Within optB88-vdW, a neutral Re vacancy in ZrReSe4 in P-1 (36-atom cell) is found to have an electronic density of states near the Fermi level (within about 0.4 eV) of 0.468 states/eV per atom. A15 IrNb$_3$ was studied in LDA, where its electronic density of states near the Fermi level (within about 0.4 eV) equals 0.790 states/eV per atom. Within GGA-PBEsol, the neutral V$_{\mathrm{Ni}}$ defect in Ni$_2$MgO$_4$ in Cmcm, no. 63 (supercell size: 42 atoms) is found to have an electronic density of states near the Fermi level (within about 0.4 eV) of 0.431 states/eV per atom, a DOS spin polarization near E$_F$ of -0.21 %, a total spin moment per cell of 7.735 μ_B and a largest atomic spin magnetic moment of 0.739 μ_B. The neutral V$_{\mathrm{In}}$ defect (site 2 of 2) in In$_3$La$_9$C$_2$ in P$\bar{3}$m1, no. 164 (supercell size: 28 atoms) was studied in HSE06, where its electronic density of states near the Fermi level (within about 0.4 eV) equals 0.684 states/eV per atom. Within HISS, the neutral Nb$_{\mathrm{Ti}}$ defect in Nb$_3$TiCN$_3$ in Pm$\bar{3}$m, no. 221 (supercell size: 32 atoms) is found to have an electronic density of states near the Fermi level (within about 0.4 eV) of 0.355 states/eV per atom. 1T-HfTe2 in P-3m1 was studied in HSEsol, where its electronic density of states near the Fermi level (within about 0.4 eV) equals 0.135 states/eV per atom. Within r2SCAN+SOC, the Cd$_{\mathrm{Mg}}$ defect in ZnNiHfMg in F$\bar{4}$3m, no. 216 (site fraction 1/8) is found to have an electronic density of states near the Fermi level (within about 0.4 eV) of 0.484 states/eV per atom. Within HSE06, the W$_{\mathrm{Sc}}$ defect (8-fold site) in AgPd$_4$Sc$_3$ in R$\bar{3}$m, no. 166 (site fraction 1/12) is found to have an electronic density of states near the Fermi level (within about 0.4 eV) of 0.458 states/eV per atom.